Computed values

formula & space group & case & functional & shortest distance from Co to the nearest Co [Å] & shortest distance from Co to the nearest Si [Å] & shortest distance from Si to the nearest Si [Å] \\
\hline
cubic cobalt disilicide & Fm-3m, #225 & chemical (antisite) disorder, long-range order parameter 0.89, where 1 is ordered and 0 random, begun with parallel moments & DFT-PBEsol & 2.26 & 2.19 & 2.36 \\